Simulation summary

MgCd$_2$ZnS$_4$ (P3m1), -0.8% uniaxial strain parallel to [11-20]
functional: HSE06@PBE
theoretical band gap: 2.40 eV

TaVS$_2$Se$_2$, two-dimensional crystal, using the TaNbS$_2$Se$_2$ cell parameters
functional: HSE06
theoretical band gap: 0.00 eV